Calculated properties

Calculations on Mn3SbTe3 [P63/m] (at 300 K) with r2SCAN+rVV10 yield a phonon frequency at 50% of cumulative κ_lat (grain size 100 nm) of 38 cm^-1 and a phonon frequency at 90% of cumulative κ_lat (grain size 100 nm) of 72 cm^-1.

Calculations on Ca₄BiNTe [Cmcm] (evaluated at temperature T = 300 K) with r2SCAN+rVV10 yield a phonon frequency at 50% of cumulative κ_lat (grain size 100 nm) of 52 cm^-1 and a phonon frequency at 90% of cumulative κ_lat (grain size 100 nm) of 284 cm^-1.

Calculations on Ag₂MgP₂S₆ [C2/c] (evaluated at temperature T = 300 K) with r2SCAN+rVV10 yield a phonon frequency at 50% of cumulative κ_lat (grain size 100 nm) of 45 cm^-1 and a phonon frequency at 90% of cumulative κ_lat (grain size 100 nm) of 146 cm^-1.

Calculations on strontium yttrium gallium sulfide (Sr₂YGaS₅) [Cmc2₁] (evaluated at temperature T = 300 K) with DFT-r2SCAN yield a phonon frequency at 50% of cumulative κ_lat (grain size 100 nm) of 62 cm^-1 and a phonon frequency at 90% of cumulative κ_lat (grain size 100 nm) of 141 cm^-1.

Calculations on SrAl₂TeO₆ [C2/c] (evaluated at temperature T = 600 K) with DFT-r2SCAN yield a phonon frequency at 50% of cumulative κ_lat (grain size 100 nm) of 68 cm^-1 and a phonon frequency at 90% of cumulative κ_lat (grain size 100 nm) of 303 cm^-1.

Calculations on barium gadolinium indium sulfide (Ba₃GdInS₆) [R-3c] (evaluated at temperature T = 300 K) with r2SCAN+rVV10 yield a phonon frequency at 50% of cumulative κ_lat (grain size 100 nm) of 46 cm^-1 and a phonon frequency at 90% of cumulative κ_lat (grain size 100 nm) of 149 cm^-1.

With r2SCAN+rVV10, we obtain for P₂TeSe₆ [R3] (evaluated at temperature T = 300 K) a phonon frequency at 50% of cumulative κ_lat (grain size 100 nm) of 33 cm^-1 and a phonon frequency at 90% of cumulative κ_lat (grain size 100 nm) of 105 cm^-1.

Calculations on BaGaSnH [P3m1] (at 300 K) with DFT-r2SCAN yield a phonon frequency at 50% of cumulative κ_lat (grain size 100 nm) of 64 cm^-1 and a phonon frequency at 90% of cumulative κ_lat (grain size 100 nm) of 99 cm^-1.